| compound | symmetry | system | method | remark | result |
|---|---|---|---|---|---|
| diffusion of the interstitial N in bulk Al3Sc | - | - | r2SCAN+rVV10 | the same calculation in r2SCAN missed its lab check | energy barrier for migration 1.09 eV |
| tantalum nitride | P6̄m2 | migration of the cadmium interstitial | optB86b-vdW on r2SCAN geometries | not checked against measurements; a lower, disordered structure isn't counted | Em in the (001) plane 2.21 eV; upper bound on the 3D migration barrier 3.78 eV; highest saddle-point energy along the Cd diffusion path relative to bulk Cd 17.26 eV |
| zirconium disilicide | Cmcm | migration of the palladium interstitial, axis convention c < a < b | r2SCAN meta-GGA | not checked against measurements | Em in the (010) plane 2.45 eV; upper bound on the 3D migration barrier 5.00 eV; highest saddle-point energy along the Pd diffusion path relative to bulk Pd 2.22 eV |
| titanium diboride | P6/mmm | vacancy-mediated osmium diffusion, occupying the Ti lattice site, associated with a missing Ti atom | RPBE on r2SCAN geometries | not checked against measurements; activation energies built on it missed their lab check | Em in the (001) plane 5.64 eV; upper bound on the 3D migration barrier 8.62 eV; highest transition-state energy among the impurity hops, referenced to the ground-state impurity–vacancy complex 5.64 eV |